First-principles data

With optB86b-vdW, we obtain for Cd₅Zn (P6̄m2) (on the lattice of Mg5Zn) a D(E) averaged from about 0.2 eV below to about 0.2 eV above EF of 0.384 states/eV per atom.
With BEEF-vdW, we obtain for WMoPtAl (F-43m) a volume of 15.6 Å3/atom.